Computed values

When Ga3La2Eu [No. 123] is calculated with HSE, the volume is 27.2 Å³/atom.
We ran vdW-DF-C09 on In5CoY [No. 123] and found that its formation energy is -0.28 eV/atom.
When CdB2SiO6 [No. 148] is calculated with r²SCAN, the mean electron effective mass is 0.57 m_e.
We ran r²SCAN+SOC on Rh5Nb [No. 65] and found that its volume is 14.3 Å³/atom.